CF adsorbed on Cu(111) by rev-vdW-DF2 → total net Bader charge summed over the adsorbate atoms -0.47 e, adsorbate-induced work function change, one adsorbate per 0.9 nm² 0.10 eV, largest harmonic frequency of the adsorbed species 1130 cm-1
carbon-doped oxide (SiCOH) with one CH3 for every three Si (amorphous Si30C10O55H30 model), one NH3 molecule, at one cell's lowest site, centred 2.22 Å from the nearest atom of the undisturbed glass, closest contact N to Si 2.01 Å by rev-vdW-DF2 on r2SCAN+rVV10 geometries (remark: not checked against measurements; the glass is a bond-switching model) → ΔE_sol (free gas → dissolved state, negative if exothermic) -0.33 eV